Calculated properties

| Compound | Space group | Case | Functional | Remark | Result | observed |
|---|---|---|---|---|---|---|
| monoclinic ZrLi$_2$KCsSe$_4$ | P2, monoclinic | - | PBEsol | - | formation energy -1.29 eV per atom | - |
| rhombohedral InAu$_2$Mg$_4$ | R$\bar{3}$m, rhombohedral | - | PBEsol | - | formation energy -0.39 eV per atom | - |
| monoclinic Be$_2$MgSeS$_2$ | Cc, monoclinic | +1.2% uniaxial strain along [001] | PBEsol | without LO-TO splitting | highest zone-center phonon 558 cm⁻¹ | - |
| BiSeO | I4/mmm | at 6 GPa | HSE06 | - | volume 19.2 Å³ per atom | - |
| orthorhombic InSc$_2$Y$_2$N$_5$ | Immm, orthorhombic | - | HLE16 | - | hole mass (harmonic mean over directions) 0.469 m_e | - |
| tetragonal AgCu | I4$_1$/amd, tetragonal | - | HSE06 | - | bulk modulus 103 GPa | - |
| rhombohedral Co$_4$P$_4$SeS$_3$ | R3, rhombohedral | - | PBEsol+U | - | hole mass (harmonic mean over directions) 0.339 m_e; shear modulus (Hill average) 130.4 GPa; Young's modulus (Hill average) 308.4 GPa; highest zone-centre vibration of the computed cell 471.1 cm⁻¹; energy of mixing from CoPS and CoPSe in the P213 structure 11.32 meV/atom; Poisson's ratio (Hill average) 0.183 | - |
| monoclinic TaTiC | P2$_1$/m, monoclinic | - | optB88-vdW | - | density of states within about 0.2 eV of the Fermi level 0.801 states/eV per atom | - |
| rhombohedral ReRbCl$_6$ | R$\bar{3}$, rhombohedral | -0.5% biaxial strain in the (10-10) plane | r2SCAN | - | lowest optical phonon at the zone centre (negative if imaginary) 44.61 cm⁻¹ | - |
| SrCaSF2 | I4mm | 1 + 1 superlattice | M05-2X | - | calculated band gap 7.09 eV | - |
| tetragonal GaW$_2$ | I4/mcm, tetragonal | - | HSE06 | - | volume 15.2 Å³ per atom | - |
| rhombohedral aluminum oxide | R3m, rhombohedral | +1.5% biaxial strain in the (0001) plane | HSE06 | - | calculated band gap 5.76 eV | unstrained Al2O3 (phase not stated): band gap 8.8 eV (approximate) |